a 4-atom Nb cluster on the bare RuAl(110) surface (minimum-energy configuration found, non-reacted with the surface) was studied in DFT-PBEsol (remark: the same calculation in r2SCAN+rVV10 missed its lab check), where its binding energy per atom against isolated adatoms (positive if bound) equals -0.06 eV, its energy to detach one atom as an isolated adatom equals 0.16 eV, its energy per atom relative to the bulk metal equals 0.52 eV and its energy to split into adsorbed clusters of 2 and 2 atoms equals 0.71 eV.